Computed values

At the DD-PBE0 level, the F_O defect in a-In-Ga-Zn-O with a cation ratio of In:Ga:Zn = 1:2:1 (O site originally coordinated by three Ga at 1.88, 1.93 and 1.98 Å, Fermi level at the CBM, relative to ½F₂ and ½O₂) (remark: a learned potential made the glass; not checked against measurements; one site in one model) shows an E^f (q = +1) of -0.40 eV. At the LAK on r2SCAN geometries level, an O atom (bonded to 3 Ga; 3.17 Å from the defect) at interstitial H (charge -1; as a hydroxyl; nearest metals In at 2.6 Å, In at 2.8 Å, Ga at 2.9 Å, Ga at 3.0 Å and Ga at 3.4 Å) in In-Ga-O in the amorphous phase (In:Ga at. ratio 1:2) (remark: such values missed their lab check; a learned potential made the glass; metals trap two of the electrons, and in HSE06 such forms are almost never as stable as charge +1) shows a NQCC C_Q for ¹⁷O of 2.80 MHz. At the transition-state theory on rev-vdW-DF2//r2SCAN+rVV10 level, MoO2Cl2 adsorbed on a full inhibitor layer of (dimethylamino)trimethylsilane (bound by SiMe3(NMe2) + H* → SiC3H9* + C2H7N; 2.5 per nm²) on hydroxylated α-cristobalite SiO₂(101) (4.9 single silanols/nm²) (1.63 nm² supercell, gas pressure 10 Pa) (remark: not checked against measurements; with estimated vibrations) shows a log10 of the equilibrium fractional coverage by the intact molecule at 400 °C, ignoring reactions of -11.1. According to PBEsol (partly with r2SCAN force constants) + T-matrix and Boltzmann transport, Sc_Mg in MgO (magnesium oxide) (charge state +1, free-carrier scattering neglected, defect concentration 1 × 10²⁰ cm⁻³) (remark: the same calculation in r2SCAN missed its lab check on dopants that give free carriers; the defect's scattering is probably a little low) has a relative decrease in lattice thermal conductivity κL at room temperature of 11 % and a Δ(1/κ) at room temperature of 2.2 m K/kW. According to ωB97X-D3(BJ), gaseous GaMe(NH2)2⁺ (doublet, cation of: diamido(methyl)gallium) has a R_Ga–C of 1.919 angstrom, a shortest centre–ligand Ga–N bond distance of 1.779 angstrom, a longest Ga–N distance from the central atom to a ligand of 2.055 angstrom, a smallest angle between Ga–C and Ga–N bonds at the same Ga atom of 112 deg, a ∠(C–Ga–N)_max of 148 deg and a nitrogen–gallium–nitrogen angle of 100 deg. According to HSE06 on r2SCAN geometries, an H atom (neighbours Ga at 1.55 Å (which has 3 O); nearest O at 2.68 and 2.81 Å) at an O vacancy holding one H (charge +1; as H on metal; the missing O was bonded to 3 In and 1 Ga; nearest metals Ga at 1.9 Å, In at 2.5 Å, In at 2.5 Å, In at 2.6 Å and Ga at 3.3 Å) in amorphous InGaZnO4 of low density (5.53 g/cm³) (remark: such values missed their lab check, which had only other elements; a learned potential made the glass) has a ²H QCC (C_Q) of 0.083 MHz and an asymmetry ηQ of the quadrupole coupling tensor of 0.05. At the ωB97M-V//ωB97X-D3(BJ) level, gas-phase cleavage of the parent ion SnFI₂⁺ into the fragment ion SnFI⁺ and atomic I (remark: not checked against measurements) shows a dissociation energy D_0 of 1.64 eV. According to HSE06-D3(BJ)//r2SCAN+rVV10, the etch step (*Ge)(*Si)(*SiH)SiH + F2(g) → (*Ge)(*SiH)SiHF + *SiF (F2 breaking the Si-Si back bond; Ge in place of one of the site's Si neighbours) on Si(100)-(2×1):H with one H on each dimer atom (1.18 nm^2 surface supercell) (remark: not checked against measurements) has a reaction energy relative to the separated reactants of -6.73 eV. At the rev-vdW-DF2 level, MoO(OH)* → MoO* + OH* on Si-terminated tetragonal MoSi₂(112) (remark: this method missed its lab check) shows an Ea from the adsorbed reactant of 0.88 eV. According to r2SCAN-D4//ωB97X-D3(BJ), IrCl(CO)₃ + H₂O → IrH(OH)Cl(CO)₃ (gas phase, oxidative addition) (remark: the same calculation in ωB97M-V missed its lab check on transition metals' reaction enthalpies) has a molar reaction enthalpy ΔrH at T = 298 K of 44.1 kJ mol⁻¹. According to r²SCAN, Se on Ru's site in Ru (P63/mmc) has a defect relaxation volume (216-site supercell) of 2.8 Å³, a nearest defect atom–Ru distance of 2.68 angstrom and a Bader charge of the Se defect atom of -0.34 e. According to r2SCAN-D4//ωB97X-D3(BJ), the gas-phase dissociative electron attachment e⁻ + GeS2 → GeS + S⁻ (remark: not checked against measurements) has a thermodynamic energy threshold E_thr at 0 K of 0.76 eV.